Calculated properties

[r2SCAN+U] tetragonal Zn₃MnFe₈O₁₆ in P4̄m2, 600 K: median free path of the heat carriers = 71 nm, v_median of heat-carrying phonons = 3.6 km s⁻¹, median lifetime of heat-carrying phonons = 14 ps
[r2SCAN+rVV10] orthorhombic MgZnSe₂ in Pmc2₁, 300 K: median free path of the heat carriers = 100 nm, v_median of heat-carrying phonons = 2.0 km s⁻¹, median lifetime of heat-carrying phonons = 48 ps
[r2SCAN+U] monoclinic MnV₃O₈ in Cm, 300 K: median free path of the heat carriers = 28 nm, v_median of heat-carrying phonons = 3.4 km s⁻¹, median lifetime of heat-carrying phonons = 6.5 ps
[r2SCAN+rVV10] Sr2ZnAs2 in Ibam, at 300 K: median free path of the heat carriers = 20 nm, v_median of heat-carrying phonons = 2.1 km s⁻¹, median lifetime of heat-carrying phonons = 8.2 ps